First-principles data

| Crystal | Space group | Case | Functional | Remark | Result |
|---|---|---|---|---|---|
| amorphous Ga-Zn-O with Ga:Zn = 5:1 | - | O atom (bonded to 2 Ga and 2 Zn at 1.88 to 2.30 Å), sample 5, generated by quenching, no defect introduced | HSE06 on r2SCAN geometries | such values missed their lab check; a learned potential made the glass | quadrupole coupling C_Q of ¹⁷O -3.33 MHz |
| H2* → 2 H* on O-precovered Rh(211) (7.5 O/nm²) | - | 1.07 nm² of surface per periodic cell | rev-vdW-DF2 | this method missed its lab check on clean surfaces' barriers | activation barrier from the adsorbed reactant 0.03 eV; reverse activation barrier from the separately adsorbed products 0.35 eV; energy of the transition state less that on the clean surface, both relative to the gas 0.26 eV |
| reaction of HF with SiF3(CF3) in water to give CHF3 and SiF4 | - | undissociated solutes at 1 mol L⁻¹ in pure water, no explicit solvent molecules | PBE0-D3(BJ)/SMD//B3LYP-D4 | checked against only a few measurements; the continuum hydrates HF too weakly | Gibbs energy of reaction at 25 °C -177.1 kJ/mol |
| 4H-SiC | P63mc | O-Ge pair (O_C–Ge_Si), 4H polytype, charge +1, spin 1/2, on the hexagonal site of C and the quasi-cubic site of Si, about Cs symmetry, nucleus: Ge with 3 C at 1.93 Å, part of the defect and with the most spin | PBEsol on HSE06 geometries | - | quadrupole coupling eQVzz/h of ⁷³Ge -41.1 MHz; net spin on the atom (in its Voronoi cell) 0.359 electrons |
| bare Ni(111) surface | - | ordered monolayer of the phosphonic acid C2H7O3P (R-PO(OH)2 → RPO3H* + ½ H2, R = ethyl), 4.81 × 10¹⁴ molecules/cm², 1 per cell | rev-vdW-DF2 | not checked against measurements | reaction energy per molecule (from the uncoated surface and the gas, negative if favourable) -1.58 eV; reaction energy per area (from the uncoated surface and the gas, negative if favourable) -7.6 eV/nm²; work function of the uncoated surface 5.37 eV |
| corundum (Al2O3) | - | N-Ge pair (N_O–Ge_Al), charge -1, spin 1/2, about C1 symmetry, nucleus: Al with 6 O at 1.84 to 2.00 Å, 3.42 Å from the atom with the most spin | r2SCAN on HSE06 geometries | this charge is never the stable one; the isotropic part lacks core polarization | isotropic ²⁷Al hyperfine coupling a 13.8 MHz; axial ²⁷Al hyperfine coupling b (A∥ = a + 2b) 1.20 MHz |
| rutile GeO2 | - | substitutional Sc impurity at the Ge site (Sc_Ge), charge 0, spin 1/2, about Cs symmetry, nucleus: Ge with 6 O at 1.88 to 1.91 Å, 4.32 Å from the atom with the most spin, mean of 2 alike | DD-PBE0 on HSE06 geometries | - | quadrupole coupling eQVzz/h of ⁷³Ge 16.2 MHz; net spin on the atom (in its Voronoi cell) 0.000 electrons |
| ordered In0.5Al0.5P | P-4m2 | substitutional Co impurity at the Al site (Co_Al) | r2SCAN | - | unpaired electrons (charge +1) 1; unpaired electrons (charge -1) 3; unpaired electrons (charge -2) 2; local moment on the Co atom (charge +1, in its PAW sphere) 0.98 μB; local moment on the Co atom (charge -1, in its PAW sphere) 2.24 μB; local moment on the Co atom (charge -2, in its PAW sphere) 1.72 μB |
| aqueous conversion of H3PO4 and Ge(OH)(SiH3)3 into H2O and P(O)(OH)2(OGe(SiH3)3) | - | undissociated solutes at 1 mol L⁻¹ in pure water, no explicit solvent molecules | ωB97M-V/C-PCM//B3LYP-D4 | checked against only a few measurements | Gibbs energy of reaction at 25 °C -16.2 kJ/mol |
| Si2N2O | Cmc21 | substitutional vanadium impurity at the Si site, charge -1, spin 1, about C1 symmetry, nucleus: Si with 1 O at 1.63 Å and 3 N at 1.67 to 1.74 Å, 3.02 Å from the atom with the most spin | PBEsol on HSE06 geometries | the isotropic part lacks core polarization | isotropic ²⁹Si hyperfine coupling a -16.4 MHz; axial ²⁹Si hyperfine coupling b (A∥ = a + 2b) -0.93 MHz |
| RuO4 adsorbed on freestanding monolayer h-BN | - | 0.74 intact molecules per nm² | r2SCAN+rVV10 | - | net Bader charge on the adsorbate -0.07 e; vacuum level shift on adsorption 0.09 eV |
| Si(100)-(2×1), with one NH2 and one H on each dimer, and every NH2 on the same side of the row | - | Al atom (bonded to O and 2 C, and to N of the surface) of intact adsorbed AlMe2(OiPr), coverage 0.85 per nm² | HSE06 ΔSCF on r2SCAN+rVV10 geometries | its lab check passed, but had no case like this; its calibration, in a metal, may not carry over | core-level Al 2p3/2 binding energy (from the vacuum level of the adsorbate-free surface, calibrated to one measured line) 76.72 eV |